Simulation summary

thermal ALD TiSi₂ (substrate: C49-TiSi₂(021) with a < c < b, termination: Si, pulse order: TiI₄, SiH₂Cl₂), doses: 10 Pa for 2 s then 100 Pa for 10 s, with 5 s purges | a mean-field microkinetic model on optB88-vdW//rev-vdW-DF2 (worse than guessing on published processes) (remark: this model missed its lab check; no growth of TiSi2, with solid TiCl3 favoured; that may be false, as this functional puts deposition too far uphill; not yet steady) | net Si gain per ALD cycle at a substrate temperature of 100 °C: 0.00 atoms/nm² | net Ti gain per ALD cycle at a substrate temperature of 100 °C: 0.00 atoms/nm² | net Si gain per ALD cycle at a substrate temperature of 200 °C: 0.00 atoms/nm² | net Ti gain per ALD cycle at a substrate temperature of 200 °C: 0.00 atoms/nm²
WSi₂ thermal ALD with alternating W(C₆H₆)₂ and SiH₂I₂ pulses, W(C₆H₆)₂ first, on Si-terminated tetragonal WSi₂(112), doses: 10 Pa for 2 s then 100 Pa for 10 s, with 5 s purges | a mean-field microkinetic model on RPBE//rev-vdW-DF2 (worse than guessing on published processes) (remark: this model missed its lab check; the model has no sink for the precursor's carbon, so any that stays limits growth; some by-products' volatility is assumed; saturation is unsure, as dense layers rebuild the surface; no growth of WSi2, with solid SiC favoured; that may be false, as this functional puts deposition too far uphill; not yet steady) | net Si gain per ALD cycle at a substrate temperature of 400 °C: 0.012 atoms/nm² | net W gain per ALD cycle at a substrate temperature of 400 °C: 0.0062 atoms/nm²
thermal ALD of TaSi₂ on Si-terminated TaSi₂(10-12) using TaI₅, Si₂Cl₆ and H₂ in sequence, doses: 10 Pa for 2 s then 100 Pa for 10 s then 100 Pa for 10 s, with 5 s purges | a mean-field microkinetic model on RPBE//rev-vdW-DF2 (worse than guessing on published processes) (remark: this model missed its lab check; growth from the precursor alone may be false; etching; that may be false, as this functional puts deposition too far uphill; the amount may depend on the film's assumed reach) | net Si gain per ALD cycle at a substrate temperature of 400 °C: -5.8 atoms/nm² | net Ta gain per ALD cycle at a substrate temperature of 400 °C: -2.9 atoms/nm²